Fe5CoNi [R3m], +1.5% biaxial strain in the (10-10) plane by DFT-PBEsol (remark: doubtful: the cells may be in different spin or electronic states, so their differences needn't come from the stated change) -> DOS near EF (about ±0.2 eV) 1.448 states/eV per atom, spin polarization P close to the Fermi level -1.51 %, largest local magnetic moment (spin contribution) 1.696 μ_B, strain energy 10.72 meV/atom, half-trace of the in-plane stress tensor (compression negative) 5.884 GPa
cubic Co5Zr [F-43m] by mBEEF -> DOS near EF (about ±0.2 eV) 0.939 states/eV per atom, spin polarization P close to the Fermi level -63.40 %, largest local magnetic moment (spin contribution) 1.910 μ_B